Calculated properties

HSE06 on r2SCAN geometries predicts that an In atom (neighbours O at 2.08, 2.13, 2.16, 2.17 and 2.19 Å; nearest metal Ga at 3.07 Å; 2.22 Å from the defect) at an O vacancy with one H 3.3 Å away (charge 0; as H on metal; the missing O was bonded to 1 In, 1 Ga and 1 Zn; the metals nearest to the vacant site are In at 1.7 Å, Zn at 2.1 Å, In at 2.2 Å, Ga at 3.4 Å and In at 3.5 Å) in amorphous oxide with a metal composition of In:Ga:Zn = 2:1:2 (remark: a learned potential made the glass; this form is never the stable one in HSE06) has an integrated s spin density within the atom's PAW sphere of 0.013 electrons, a l = 1 projected spin population in the atom's PAW augmentation sphere of 0.017 electrons and a d contribution to the atomic spin moment inside the PAW sphere of 0.009 electrons.
HSE06 on r2SCAN geometries predicts that a Ga atom (neighbours O at 1.79, 1.88 and 1.90 Å; nearest metal Ga at 2.96 Å; 2.49 Å from the defect) with the most spin in its sphere at an O vacancy holding one H (charge 0; as H on metal; the missing O was bonded to 4 Ga; nearest metals Ga at 1.9 Å, Ga at 2.1 Å, Ga at 2.5 Å, Ga at 2.5 Å and Ga at 2.6 Å) in amorphous InGaO_x (In/Ga = 1/5) (remark: a learned potential made the glass; it may ionize in a larger cell; this form is never the stable one in HSE06) has an integrated s spin density within the atom's PAW sphere of 0.133 electrons, a l = 1 projected spin population in the atom's PAW augmentation sphere of 0.119 electrons and a d contribution to the atomic spin moment inside the PAW sphere of 0.012 electrons.
HSE06 on r2SCAN geometries predicts that an In atom (neighbours O at 2.09, 2.10, 2.10 and 2.25 Å; nearest metal Ga at 3.21 Å; 2.03 Å from the defect) with the most spin in its sphere at an O vacancy with one H 3.3 Å away (charge 0; as H on metal; the missing O was bonded to 2 In, 1 Ga and 1 Zn; the metals nearest to the vacant site are In at 1.9 Å, In at 2.0 Å, In at 2.6 Å, In at 2.8 Å and Ga at 3.4 Å) in amorphous oxide with a metal composition of In:Ga:Zn = 2:3:1 (remark: a learned potential made the glass; this form is never the stable one in HSE06) has an integrated s spin density within the atom's PAW sphere of 0.073 electrons, a l = 1 projected spin population in the atom's PAW augmentation sphere of 0.036 electrons and a d contribution to the atomic spin moment inside the PAW sphere of 0.014 electrons.
DFT (r2SCAN) gives an In atom (neighbours O at 2.09, 2.12, 2.13, 2.26, 2.35 and 2.62 Å; nearest metal Ga at 3.10 Å; 5.3 Å from the defect) at an O vacancy (charge +1; the missing O was bonded to 1 In and 2 Ga; nearest metals Ga at 2.0 Å, In at 2.0 Å, Ga at 2.5 Å, Ga at 3.0 Å and Ga at 3.4 Å) in amorphous In-Ga oxide (In:Ga = 1:2) (remark: a learned potential made the glass; this form is never the stable one in HSE06) an integrated s spin density within the atom's PAW sphere of 0.003 electrons, a l = 1 projected spin population in the atom's PAW augmentation sphere of 0.001 electrons and a d contribution to the atomic spin moment inside the PAW sphere of 0.000 electrons.
HSE06 on r2SCAN geometries predicts that an In atom (neighbours O at 2.07, 2.12 and 2.20 Å; H at 1.91 Å; nearest metal Zn at 2.66 Å; 1.9 Å from the defect) with the most spin in its sphere at an O vacancy holding one H (charge 0; as H on metal; the missing O was bonded to 2 In and 1 Zn; nearest metals Zn at 1.9 Å, In at 1.9 Å, In at 2.9 Å, In at 2.9 Å and Ga at 3.2 Å) in amorphous oxide with a metal composition of In:Ga:Zn = 4:2:3 (remark: a learned potential made the glass; this form is never the stable one in HSE06) has an integrated s spin density within the atom's PAW sphere of 0.108 electrons, a l = 1 projected spin population in the atom's PAW augmentation sphere of 0.089 electrons and a d contribution to the atomic spin moment inside the PAW sphere of 0.011 electrons.
LAK on r2SCAN geometries gives a Ga atom (neighbours O at 1.85, 1.89 and 1.93 Å; H at 2.03 Å; nearest metal Zn at 2.95 Å; 1.92 Å from the defect) with the most spin in its sphere at an O vacancy holding one H (charge 0; as H on metal; the missing O was bonded to 3 Ga; nearest metals Ga at 1.9 Å, Ga at 2.0 Å, Ga at 2.4 Å, Zn at 2.9 Å and Zn at 3.4 Å) in amorphous GaZnO_x (Ga/Zn = 1/1) (remark: a learned potential made the glass; it may ionize in a larger cell; this form is never the stable one in HSE06) an integrated s spin density within the atom's PAW sphere of 0.173 electrons, a l = 1 projected spin population in the atom's PAW augmentation sphere of 0.097 electrons and a d contribution to the atomic spin moment inside the PAW sphere of -0.005 electrons.
LAK on r2SCAN geometries gives an O atom (neighbours Ga at 1.95 Å (which has 5 O), Ga at 2.11 Å (4 O), In at 2.18 Å (4 O), In at 2.32 Å (6 O); 2.69 Å from the defect) at an O vacancy with one H 3.1 Å away (charge 0; as H on metal; the missing O was bonded to 1 In and 2 Ga; the metals nearest to the vacant site are Ga at 1.9 Å, Ga at 2.2 Å, In at 2.2 Å, Ga at 2.6 Å and Ga at 3.5 Å) in amorphous In-Ga oxide (In:Ga = 1:1) (remark: a learned potential made the glass; it may ionize in a larger cell; this form is never the stable one in HSE06) an integrated s spin density within the atom's PAW sphere of 0.013 electrons and a l = 1 projected spin population in the atom's PAW augmentation sphere of 0.088 electrons.
DFT (r2SCAN) predicts that an O atom (neighbours In at 2.10 Å (which has 5 O), In at 2.13 Å (6 O), In at 2.25 Å (6 O), In at 2.42 Å (5 O); 3.06 Å from the defect) at an O vacancy with one H 3.6 Å away (charge 0; as H on metal; the missing O was bonded to 4 In; the metals nearest to the vacant site are In at 2.0 Å, In at 2.2 Å, In at 2.4 Å, In at 2.5 Å and In at 3.5 Å) in amorphous In-Zn oxide (In:Zn = 5:1) (remark: a learned potential made the glass; it may ionize in a larger cell; this form is never the stable one in HSE06) has an integrated s spin density within the atom's PAW sphere of 0.005 electrons and a l = 1 projected spin population in the atom's PAW augmentation sphere of 0.034 electrons.
DFT (r2SCAN) gives an O atom (neighbours Ga at 1.83 Å (which has 5 O), Zn at 1.92 Å (4 O), In at 2.08 Å (3 O); 4.94 Å from the defect) at an O vacancy holding one H (charge 0; as H on metal; the missing O was bonded to 2 Ga and 1 Zn; nearest metals Zn at 1.8 Å, Ga at 2.0 Å, Ga at 2.8 Å, Ga at 3.7 Å and Ga at 4.0 Å) in amorphous InGaZnO4 of low density (5.24 g/cm³) (remark: a learned potential made the glass; this form is never the stable one in HSE06) an integrated s spin density within the atom's PAW sphere of 0.008 electrons and a l = 1 projected spin population in the atom's PAW augmentation sphere of 0.063 electrons.
LAK on r2SCAN geometries predicts that an O atom (neighbours Ga at 1.86 Å (which has 3 O), Ga at 1.99 Å (6 O), In at 2.11 Å (6 O), In at 2.57 Å (5 O); 2.87 Å from the defect) at an O vacancy with one H 2.0 Å away (charge 0; as H on metal; the missing O was bonded to 2 Ga and 1 Zn; the metals nearest to the vacant site are Ga at 1.6 Å, Zn at 2.1 Å, Ga at 2.3 Å, Ga at 3.1 Å and Zn at 3.1 Å) in amorphous oxide with a metal composition of In:Ga:Zn = 1:2:1 (remark: a learned potential made the glass; this form is never the stable one in HSE06) has an integrated s spin density within the atom's PAW sphere of 0.005 electrons and a l = 1 projected spin population in the atom's PAW augmentation sphere of 0.060 electrons.
HSE06 on r2SCAN geometries predicts that a Ga atom (neighbours O at 1.82, 1.84, 1.87 and 1.87 Å; nearest metal Ga at 3.09 Å; 4.13 Å from the defect) at an O vacancy holding one H (charge 0; as H on metal; the missing O was bonded to 3 Ga; nearest metals Ga at 1.7 Å, Ga at 2.5 Å, Ga at 2.7 Å, Ga at 3.2 Å and Ga at 3.7 Å) in am-Ga<sub>2</sub>O<sub>3</sub> (remark: a learned potential made the glass; this form is never the stable one in HSE06) has an integrated s spin density within the atom's PAW sphere of 0.004 electrons, a l = 1 projected spin population in the atom's PAW augmentation sphere of 0.003 electrons and a d contribution to the atomic spin moment inside the PAW sphere of 0.001 electrons.
HSE06 on r2SCAN geometries gives an O atom (neighbours Ga at 1.87 Å (which has 4 O), In at 2.13 Å (5 O), In at 2.20 Å (4 O); 3.24 Å from the defect) at an O vacancy holding one H (charge 0; as H on metal; the missing O was bonded to 2 In and 1 Zn; nearest metals In at 1.9 Å, Zn at 2.0 Å, In at 2.5 Å, Ga at 3.3 Å and In at 3.5 Å) in amorphous oxide with a metal composition of In:Ga:Zn = 3:1:1 (remark: a learned potential made the glass; it may ionize in a larger cell; this form is never the stable one in HSE06) an integrated s spin density within the atom's PAW sphere of 0.005 electrons and a l = 1 projected spin population in the atom's PAW augmentation sphere of 0.045 electrons.
LAK on r2SCAN geometries gives an In atom (neighbours O at 2.06, 2.11, 2.15, 2.16 and 2.25 Å; nearest metal Zn at 3.07 Å; 4.35 Å from the defect) at an O vacancy with one H 3.7 Å away (charge 0; as H on metal; the missing O was bonded to 3 Ga; the metals nearest to the vacant site are Ga at 1.5 Å, Zn at 2.1 Å, Ga at 2.6 Å, Ga at 3.1 Å and In at 4.0 Å) in amorphous In-Ga-Zn oxide (In:Ga:Zn = 1:4:1) (remark: a learned potential made the glass; this form is never the stable one in HSE06) an integrated s spin density within the atom's PAW sphere of 0.002 electrons, a l = 1 projected spin population in the atom's PAW augmentation sphere of 0.001 electrons and a d contribution to the atomic spin moment inside the PAW sphere of 0.001 electrons.
LAK on r2SCAN geometries gives an In atom (neighbours O at 2.04, 2.06, 2.08 and 2.08 Å; nearest metal Zn at 3.10 Å; 4.53 Å from the defect) at an O vacancy holding one H (charge 0; as H on metal; the missing O was bonded to 1 Ga and 2 Zn; nearest metals Ga at 1.9 Å, Zn at 2.0 Å, Zn at 2.3 Å, In at 2.8 Å and Zn at 3.5 Å) in amorphous oxide with a metal composition of In:Ga:Zn = 1:1:4 (remark: a learned potential made the glass; it may ionize in a larger cell; this form is never the stable one in HSE06) an integrated s spin density within the atom's PAW sphere of 0.001 electrons, a l = 1 projected spin population in the atom's PAW augmentation sphere of -0.002 electrons and a d contribution to the atomic spin moment inside the PAW sphere of 0.000 electrons.
DFT (r2SCAN) gives an H atom (neighbours Ga at 1.71 Å (which has 4 O), Zn at 1.74 Å (3 O); nearest O at 2.61 and 2.64 Å) at an O vacancy holding one H (charge 0; as H on metal; the missing O was bonded to 2 Ga and 1 Zn; nearest metals Ga at 1.8 Å, Zn at 2.0 Å, Ga at 2.2 Å, Ga at 2.6 Å and Ga at 2.8 Å) in amorphous GaZnO_x (Ga/Zn = 5/1) (remark: a learned potential made the glass; it may ionize in a larger cell; this form is never the stable one in HSE06) an integrated s spin density within the atom's PAW sphere of 0.028 electrons.
DFT (r2SCAN) gives an O atom (neighbours In at 2.13 Å (which has 6 O), In at 2.17 Å (5 O), In at 2.19 Å (5 O), In at 2.27 Å (6 O); 3.29 Å from the defect) at an O vacancy with one H 3.2 Å away (charge 0; as H on metal; the missing O was bonded to 4 In; the metals nearest to the vacant site are In at 1.9 Å, In at 2.0 Å, In at 2.4 Å, In at 3.8 Å and In at 3.8 Å) in amorphous InGaO_x (In/Ga = 3/1) (remark: a learned potential made the glass; it may ionize in a larger cell; this form is never the stable one in HSE06) an integrated s spin density within the atom's PAW sphere of 0.005 electrons and a l = 1 projected spin population in the atom's PAW augmentation sphere of 0.034 electrons.